Calculated properties

Task: estimate the HISS result for the (101̄1) surface plane of trigonal HfCo₂P₂ (No. 164) (13.9-Å-thick slab).
Answer: density of states within about 0.2 eV of the Fermi level 0.387 states/eV per atom

Task: estimate the MGGAC result for the (100) surface of BaAu2SnSb (I-4m2) (7.1 Å film).
Answer: density of states within about 0.2 eV of the Fermi level 0.478 states/eV per atom

Task: estimate the GGA-PBEsol result for a 2D sheet of trigonal Ag₂RhBr₆ (No. 162) (2-layer).
Answer: density of states within about 0.2 eV of the Fermi level 1.005 states/eV per atom

Task: estimate the r2SCAN+SOC result for the (111) surface plane of cubic Cs₂BiF₆ (No. 225) (10.7-Å-thick slab).
Answer: density of states within about 0.2 eV of the Fermi level 0.549 states/eV per atom

Task: estimate the GGA-PBEsol result for tetragonal Zr₂TiNbN₄ (No. 99).
Answer: density of states within about 0.2 eV of the Fermi level 0.362 states/eV per atom, shear modulus (Hill average) 164.5 GPa, Young's modulus (Hill average) 413.4 GPa, elastic constant C11 505.0 GPa, elastic constant C12 229.6 GPa and elastic constant C13 125.2 GPa

Task: estimate the r²SCAN result for the (100) surface plane of tetragonal Ni₃Si (No. 139) (3.5-Å-thick slab).
Answer: density of states within about 0.2 eV of the Fermi level 0.861 states/eV per atom

Task: estimate the AM05 result for the (110) surface plane of cubic TiTcCoSn (No. 216) (8.7-Å-thick slab).
Answer: density of states within about 0.2 eV of the Fermi level 0.828 states/eV per atom

Task: estimate the SG4 result for the (110) surface of Rh2NiGa3 (P4/mmm) (8.5 Å film).
Answer: density of states within about 0.2 eV of the Fermi level 0.422 states/eV per atom

Task: estimate the HSE result for the (101) surface of Rh5Zn (P4/mmm) (13.1 Å film).
Answer: density of states within about 0.2 eV of the Fermi level 0.827 states/eV per atom

Task: estimate the SG4 result for the (100) surface plane of orthorhombic Ba₂TaAs₃ (No. 63) (6.4-Å-thick slab) (remark: doubtful).
Answer: density of states within about 0.2 eV of the Fermi level 0.353 states/eV per atom

Q: What does BLYP give for tetragonal MnIr₄ (No. 87) (remark: not the ground state)?
A: The density of states within about 0.2 eV of the Fermi level is 0.975 states/eV per atom, the spin polarisation near the Fermi level is 25.40 % and the largest spin moment on one atom is 2.800 μB.

Task: estimate the optB88-vdW result for the (010) surface of Pd8AgZn2 (Immm) (10.3 Å film).
Answer: density of states within about 0.2 eV of the Fermi level 1.073 states/eV per atom